Crystal  System  Functional  Remark  Segregation energy, E(Ti at this site) − E(Ti at film center) [eV per Ti]
freestanding ZrO2 membrane with (001) faces and 6 cation layers, derived from the polar oIII polymorph (Pca2_1)  polar axis c, 1×2 cell, with 2 × (OH⁻ added on the positive face and H⁺ added on the negative face), doped with 1 Ti for Zr per 53 Å² cell, dopants in the outermost cation layer at the polarization's negative face  one-shot HSE06 on r2SCAN+rVV10 orbitals and geometries  the same calculation in r2SCAN+rVV10 missed its lab check  -0.686